Compound	Symmetry	Case	Theory	N(E) within ~0.4 eV of EF [states/eV per atom]
tetragonal HfNb2Al2	P4/mbm, No. 127	substitutional Ge impurity at the Al site, 1/12 substitution	HSE06 hybrid DFT	0.444
tetragonal ThIrSi3	I4mm, No. 107	neutral missing Th atom, cell size N_atoms = 25	HSE12	0.252